We ran an optimally tuned hybrid (PBE-based, with a spin-orbit correction) on B-type lutetium oxide and found that its theoretical optimally tuned hybrid-functional separation between the lowest direct gap and the fundamental gap is 0.00 eV.
We ran an optimally tuned hybrid (PBE-based) on MgO (P63/mmc) and found that its theoretical optimally tuned hybrid-functional separation between the lowest direct gap and the fundamental gap is 0.00 eV, its tuned fraction of short-range exact exchange is 34.3 % and its WF spread Ω for the orbital used to tune the hybrid is 0.87 Å².
When Au2SiO3 (C2/c) is calculated with an optimally tuned hybrid (PBE-based, with a spin-orbit correction), the theoretical optimally tuned hybrid-functional separation between the lowest direct gap and the fundamental gap is 0.03 eV.
When WBSe3 (P-3m1) is calculated with an optimally tuned hybrid (PBE-based, with a spin-orbit correction), the theoretical optimally tuned hybrid-functional separation between the lowest direct gap and the fundamental gap is 0.26 eV.
We ran an optimally tuned hybrid (PBE-based, with a spin-orbit correction) on cristobalite-type BAsO4 (I-4) and found that its theoretical optimally tuned hybrid-functional separation between the lowest direct gap and the fundamental gap is 0.41 eV.
When RbZnHTe (P21/m) is calculated with an optimally tuned hybrid (PBE-based, with a spin-orbit correction), the theoretical optimally tuned hybrid-functional separation between the lowest direct gap and the fundamental gap is 0.00 eV.
When Na2ZnH2Te (Pnma) is calculated with an optimally tuned hybrid (PBE-based, with a spin-orbit correction), the theoretical optimally tuned hybrid-functional separation between the lowest direct gap and the fundamental gap is 0.33 eV.
We ran an optimally tuned hybrid (PBE-based, with a spin-orbit correction) on NbBO4 (I41/amd) and found that its theoretical optimally tuned hybrid-functional separation between the lowest direct gap and the fundamental gap is 0.03 eV.
We ran an optimally tuned hybrid (PBE-based, with a spin-orbit correction) on CsGaSe2-mC16 and found that its theoretical optimally tuned hybrid-functional separation between the lowest direct gap and the fundamental gap is 0.03 eV.
When Tutton's salt K2Zn(SO4)2·6H2O is calculated with an optimally tuned hybrid (PBE-based, with a spin-orbit correction), the theoretical optimally tuned hybrid-functional separation between the lowest direct gap and the fundamental gap is 0.00 eV.
When SrCa3Se4 (Pm-3m) is calculated with an optimally tuned hybrid (PBE-based, with a spin-orbit correction), the theoretical optimally tuned hybrid-functional separation between the lowest direct gap and the fundamental gap is 0.00 eV.
When Ba8Sb5I (I-4) is calculated with an optimally tuned hybrid (PBE-based, with a spin-orbit correction), the theoretical optimally tuned hybrid-functional separation between the lowest direct gap and the fundamental gap is 0.00 eV.
When In8SeS5Cl6 (Cm) is calculated with an optimally tuned hybrid (PBE-based, with a spin-orbit correction), the theoretical optimally tuned hybrid-functional separation between the lowest direct gap and the fundamental gap is 0.25 eV.
We ran an optimally tuned hybrid (PBE-based, with a spin-orbit correction) on NaAgAl2F8 (Amm2) and found that its theoretical optimally tuned hybrid-functional separation between the lowest direct gap and the fundamental gap is 0.00 eV.
We ran an optimally tuned hybrid (PBE-based, with a spin-orbit correction) on ZnBeTe2 (Pna21) and found that its theoretical optimally tuned hybrid-functional separation between the lowest direct gap and the fundamental gap is 0.00 eV.
When GeSi11As (Cm) is calculated with an optimally tuned hybrid (PBE-based, with a spin-orbit correction), the theoretical optimally tuned hybrid-functional separation between the lowest direct gap and the fundamental gap is 0.11 eV.
When LiAg2SbS4 (I-4) is calculated with an optimally tuned hybrid (PBE-based, with a spin-orbit correction), the theoretical optimally tuned hybrid-functional separation between the lowest direct gap and the fundamental gap is 0.00 eV.
We ran an optimally tuned hybrid (PBE-based, with a spin-orbit correction) on BaAg2GeS4 (I-42m) and found that its theoretical optimally tuned hybrid-functional separation between the lowest direct gap and the fundamental gap is 0.50 eV.
When SrAu2O4 (I41/a) is calculated with an optimally tuned hybrid (PBE-based, with a spin-orbit correction), the theoretical optimally tuned hybrid-functional separation between the lowest direct gap and the fundamental gap is 0.00 eV.
When GaTe (gallium telluride) (R-3m) is calculated with an optimally tuned hybrid (PBE-based, with a spin-orbit correction), the theoretical optimally tuned hybrid-functional separation between the lowest direct gap and the fundamental gap is 0.45 eV.
When Li5TaO5 (C2/m) is calculated with an optimally tuned hybrid (PBE-based, with a spin-orbit correction), the theoretical optimally tuned hybrid-functional separation between the lowest direct gap and the fundamental gap is 0.06 eV.
We ran an optimally tuned hybrid (PBE-based, with a spin-orbit correction) on AlSiTe (R-3m) and found that its theoretical optimally tuned hybrid-functional separation between the lowest direct gap and the fundamental gap is 0.38 eV.
We ran an optimally tuned hybrid (PBE-based, with a spin-orbit correction) on K2VSbS5 (P21/m) and found that its theoretical optimally tuned hybrid-functional separation between the lowest direct gap and the fundamental gap is 0.00 eV.
When Cs7GeAs7S15 (P1) is calculated with an optimally tuned hybrid (PBE-based, with a spin-orbit correction), the theoretical optimally tuned hybrid-functional separation between the lowest direct gap and the fundamental gap is 0.04 eV.